Computed values

Compound  Symmetry  Case  Theory  Remark  Result
AgAl₇  P6̄m2, #187  -  rSCAN  -  density of states within about 0.2 eV of the Fermi level 0.368 states/eV per atom
orthorhombic Ca2Si  Pnma  -2% uniaxial strain along [010]  LDA (VWN)  doubtful: the gap is so narrow that the bands may be inverted  hole mass (harmonic mean over directions) 0.436 m_e
AlLa₂LuO₆  P3m1, #156  -  PBE  -  calculated band gap 2.47 eV
AlAsBN  P6̄m2, #187  -  PBE+D3(BJ)  -  formation energy -0.14 eV/atom
1T-hafnium diselenide  -  (0001) biaxial strain, ε = +3%  r2SCAN+rVV10  -  volume 26.3 Å³/atom
Au₂Cl₃Cs₂I₃  Fmm2, #42  under uniaxial strain of -3.6% in the [001] direction  PBE  doubtful  energy relative to the unstrained cell 2.661 meV/atom
GeMoSi₃W  Amm2, #38  under biaxial strain of +1% in the (100) plane, other dimensions fixed  PBEsol  -  mean distance to the nearest neighbour 2.616 Å; shortest distance from Si to its first shell of neighbours 2.598 Å; longest distance from Si to its first shell of neighbours 2.735 Å
AlN₃ScY  P3m1, #156  under uniaxial strain of -0.8% in the [11̄00] direction  PBE  -  hole mass (harmonic mean over directions) 0.430 m_e; energy relative to the unstrained cell 0.640 meV/atom; uniaxial stress, positive in tension -2.138 GPa
Ta3NiSi4  Pm  -  r2SCAN  -  volume 14.5 Å³/atom
Se₂Sn₂Te₃Zn₃  I4mm, #107  P = 2 GPa  PBE  -  calculated band gap 0.00 eV
AgLiO₆Ta₂  Cmmm, #65  at the lattice parameters of NaLiTa₂O₆  HSE06@PBE  -  calculated band gap 3.53 eV
Sc5In2N7  I4/mmm  -0.75% biaxial strain in the (001) plane  r2SCAN  -  calculated smallest direct gap 0.590 eV